Q: What does hybrid DFT (HSE06) give for the (11-20) surface of Ba3Ca (space group P-6m2) (4.2 Å film) (remark: doubtful: a label or description may not fit the structure that was computed)?
A: The work function is 2.39 eV.

Task: estimate the HISS result for the (100) face of orthorhombic WP2 (4.7 Å thick layer).
Answer: work function 4.62 eV

Task: estimate the DFT (LDA) result for a slab model of the (010) surface of AuPdCa2 (thickness ≈ 9 Å, indices referred to the ordered cell).
Answer: work function 2.84 eV

Q: What does BEEF-vdW give for the (101) face of AgNiZr4 (space group P4/mcc, tetragonal) (8.2 Å thick layer)?
A: The work function is 3.69 eV.